DFT results

crystal; space group; functional; computed Eg^dir [eV]
Sr3Bi2O; Pbam; HSE; 0.28